Calculated properties

A two-dimensional crystal of Cr3Te4 was studied in DFT-LDA, where its electronic density of states near the Fermi level (within about 0.2 eV) equals 0.505 states/eV per atom, its spin polarisation in the vicinity of the Fermi level equals 93.80 % and its maximum site-projected spin moment equals 4.014 μB.
Ga-jadeite (GaNaSi2O6) (uniaxial [100] strain of +1.5%) was studied in PET-OMAD-S (machine-learned potential), where its E_strain equals 1.123 meV/atom and its stress along the uniaxial loading direction (positive for tension) equals 2.264 GPa.
Within DFT (PBE), Ga2ZnNa6 [#166] is found to have a cell volume per atom of 27.0 A^3/atom.
Within DFT-LDA, ordered Ga0.5Al0.5N [#31] is found to have an E_f of -1.29 eV atom⁻¹.